Calculated properties

Task: estimate the PBE electron-phonon scattering with PBE bands corrected to HSE06, in an energy-diffusion equation result for a 7 µm zinc-blende AlGaN2 layer doped at 1×10¹⁶ cm⁻³.
Answer: drift velocity of electrons at the breakdown electric field 0.929 10⁷ cm/s

Task: estimate the PBE electron-phonon scattering with PBE bands corrected to HSE06, in an energy-diffusion equation result for 32 µm of 3C-C, doped to 2e15 cm⁻³.
Answer: drift velocity of electrons at the breakdown electric field 1.79 10⁷ cm/s

Q: What does PBE phonon scattering with HSE06-matched bands in an energy-diffusion equation give for a 1.45 µm, 1×10¹⁵ cm⁻³ doped Al3GaSb4 layer?
A: The drift velocity of electrons at the breakdown electric field is 0.467 10⁷ cm/s.

Task: estimate the PBE phonon scattering with HSE06-matched bands in an energy-diffusion equation result for 0.96 µm of Al2AsSb, doped to 1e15 cm⁻³.
Answer: drift velocity of electrons at the breakdown electric field 0.562 10⁷ cm/s

Task: estimate the PBE electron-phonon scattering with PBE bands corrected to HSE06, in an energy-diffusion equation result for 9 µm of 2H-BP, doped to 2e15 cm⁻³.
Answer: drift velocity of electrons at the breakdown electric field 1.05 10⁷ cm/s

Q: What does PBE phonon scattering with HSE06-matched bands in an energy-diffusion equation give for 1.42 µm of AlGaAsP, doped to 1e15 cm⁻³?
A: The drift velocity of electrons at the breakdown electric field is 0.619 10⁷ cm/s.

Task: estimate the PBE electron-phonon scattering with PBE bands corrected to HSE06, in an energy-diffusion equation result for 3.2 µm of 4H-Al3GaN4, doped to 2e15 cm⁻³.
Answer: drift velocity of electrons at the breakdown electric field 0.659 10⁷ cm/s